DFT results

BiAuCa (space group F4̄3m, No. 216), (110) surface, 9.7 Å thick layer / PET-OMAD-S (machine-learned potential) / γ_surf 0.7 J m⁻²